- L12 Fe<sub>3</sub>Pd, FM ordering: PBE density of electronic states g(E) within roughly 0.4 eV on either side of the Fermi level 1.083 states/eV per atom, spin polarisation of the electronic states near the Fermi level -64.80 %, largest atomic spin magnetic moment 2.736 μ_B